DFT results

| Crystal | Space group | System | Method | Atomic volume [Å^3/atom] |
|---|---|---|---|---|
| In3GaPAs3 | No. 6 | (100)-plane biaxial strain: +2.4% | PET-MAD-S 1.6+D3(BJ) (machine-learned potential) | 26.4 |